{"compound": "SiO2(101) (α-cristobalite, 4.9 single silanols/nm²)", "system": "band of the wag of CH2 bonded to two C (one mode per cell) at the reacting site after the step O-H* + Si(nPr)(OMe)3 → O-Si(nPr)(OMe)2* + MeOH, cell area 1.6 nm²", "method": "r2SCAN+rVV10", "remark": "the product may have lower forms", "share of the named motion in the band [%]": 66}
{"compound": "reaction RuO(tmm)* → Ru(tmm)* + O* on Ru(10-15)", "system": "tmm: trimethylenemethane", "method": "rev-vdW-DF2", "remark": "this method missed its lab check", "activation barrier from the adsorbed reactant [eV]": 0.78}